Computed values

* otherwise hydrogen-covered silicon (001)-(2×1) surface with SB steps in the rebonded configuration, reaction Si2H6(g) → SiH3* + SiH3* (dissociative adsorption; SiH3 goes to the Si atom and SiH3 to the Ge atom) at two neighbouring rebonded atoms at a step's foot (bare Si and bare Ge), 4.73 nm² cell: rev-vdW-DF2//r2SCAN+rVV10 (remark: not checked against measurements) adsorption energy before reaction (negative if bound) -0.72 eV, E_rxn (product vs. separated reactants) -2.46 eV